Simulation summary

At the harmonic transition-state theory on rev-vdW-DF2 level, *MoOBr4 → *MoBr4 + *O over Mo(321) (remark: this method missed its lab check on barriers; only an estimate, as no saddle converged; further bonds break past the saddle) shows a lg(k_fwd/s⁻¹) at 200 °C of 9.6, a lg(k_fwd/s⁻¹) at 300 °C of 10.1, a lg(k_fwd/s⁻¹) at 400 °C of 10.4, a log₁₀(k_−1/s⁻¹), reverse step, per site with θ = 1 for each reacting adsorbate, T = 300 °C of -4.0 and a log10 of the probability of reaction per surface impingement from the gas at 300 °C of 0.0.
At the harmonic transition-state theory on RPBE//rev-vdW-DF2 level, conversion of the ring substituent C(C)(CH2) to C(C)(CH) in adsorbed cyclo[C(C(C)(CH2))CHCHC(CH2)CHCH] by O*, with formation of OH*, on Ru(0001) shows a log10(kf/s⁻¹) at 200 °C, per site at unit coverages of -4.0, a log10(kf/s⁻¹) at 300 °C, per site at unit coverages of -1.0, a log10(kf/s⁻¹) at 400 °C, per site at unit coverages of 1.2 and a log₁₀(k_−1/s⁻¹), reverse step, per site with θ = 1 for each reacting adsorbate, T = 300 °C of 6.6.